Computed values

| formula | system | theory | remark | O 1s XPS binding energy shift vs. the mean over O atoms in the defect-free film [eV] |
|---|---|---|---|---|
| InGaZnO₄ (amorphous) | O atom (of a hydroxyl; neighbours Ga at 1.96 Å (which has 5 O), Zn at 2.15 Å (5 O), In at 2.63 Å (4 O); H at 0.965 Å; 0.97 Å from the defect) at interstitial H (charge -1; as a hydroxyl; nearest metals Ga at 2.5 Å, Zn at 2.7 Å, In at 3.0 Å, In at 3.2 Å and Zn at 3.6 Å) | HSE06 ΔSCF on r²SCAN geometries | a learned potential made the glass; metals trap two of the electrons, and in HSE06 such forms are almost never as stable as charge +1; includes a lasting rearrangement of the glass; without the cell's charged background, about 0.2 eV higher per unit of positive charge | 1.76 |